DFT results

Calculations on the gas-phase dissociative ionization e⁻ + ZnEt2(py) → ZnEt2 + pyridine⁺ + 2 e⁻ (py: pyridine) with r²SCAN-D4//ωB97X-D3(BJ) (remark: not checked against measurements) yield a thermochemical threshold energy at 0 K of 9.25 eV.

Calculations on a C atom (bonded to 3 H and C; 1.6 Å above the adsorbate-free surface's top heavy atom; one of 2 alike) of intact adsorbed GaEt3 on (101) face of alpha-cristobalite SiO₂ carrying 4.9 hydroxyls per square nanometre as single silanols (adsorbed at an areal density of 0.61/nm²) with r²SCAN on r²SCAN+rVV10 geometries yield a Bader charge of C (ground state) of 0.02 e, a Bader charge of C (with the core hole, counting its charge) of -1.12 e, an adsorbate's gain of Bader electrons with the core hole (which overstates the charge transfer) of 0.04 and a range of the initial-state C 1s shifts over the like atoms (highest less lowest) of 0.23 eV.

Calculations on an O atom (bonded to 2 In and 1 Ga; 3.28 Å from the defect) at an O vacancy (charge +2; the missing O was bonded to 2 In, 1 Ga and 1 Zn; nearest metals Zn at 2.1 Å, In at 2.5 Å, In at 2.5 Å, Ga at 2.7 Å and In at 3.5 Å) in amorphous oxide with a metal composition of In:Ga:Zn = 3:1:1 with HSE06 on r²SCAN geometries (remark: such values missed their lab check; a learned potential made the glass; includes a lasting rearrangement of the glass) yield a quadrupole coupling C_Q of ¹⁷O of 3.10 MHz.

With RPBE, we obtain for a pseudomorphic Ni film on fcc Co(111) (remark: the same calculation in r2SCAN+rVV10 missed its lab check on wetting) an energy per atom to add monolayer 1 from the unstrained bulk metal (negative if it wets) of -0.12 eV, an energy per atom to add monolayer 2 from the unstrained bulk metal of 0.03 eV, an energy per atom to add monolayer 3 from the unstrained bulk metal of 0.01 eV, a change in surface energy from the first monolayer, against the bulk metal of -0.34 J/m², a binding energy per atom of the first monolayer against free atoms (positive if bound) of 4.25 eV and an energy per atom to bury the first monolayer under the substrate's top layer of 0.17 eV.